{"formula": "bare tungsten(110)", "case": "reaction C5H14NSi* + H2 → SiMe3(NMe2) + H* at a full inhibitor layer of (dimethylamino)trimethylsilane (bound by SiMe3(NMe2) → SiC5H14N* + ½ H2; 2.0 per nm²), slab cell with a surface area of 1.48 nm²", "xc": "optB88-vdW//r²SCAN+rVV10", "remark": "r2SCAN+rVV10 missed its lab check on layers' densities and losses; the saddle may be that of another motion", "activation barrier relative to the adsorbed state [eV]": 0.29, "ΔE‡ relative to the separated reactants [eV]": 0.22, "maximum barrier from a local minimum on the reaction path [eV]": 1.42}